{"formula": "Aurivillius-phase SrBi2Ta2O9", "sg": "Cmc2_1", "case": "gold in an interstitial position", "xc": "DD-RSH-CAM", "distance from the Au atom to its nearest neighbour, O (charge +5) [Å]": 1.96, "distance from the Au atom to its nearest neighbour, O (charge +3) [Å]": 1.95, "distance from the Au atom to its nearest neighbour, O (charge +1) [Å]": 1.98, "distance from the Au atom to its nearest neighbour, O (charge -1) [Å]": 2.64}
{"formula": "cubic SrTiO3", "sg": "Pm-3m", "case": "Au on Ti's site", "xc": "DD-RSH-CAM", "distance from the Au atom to its nearest neighbour, O (charge -3) [Å]": 1.97, "displacement of the Au atom from the lattice site (charge -3) [Å]": 1.00}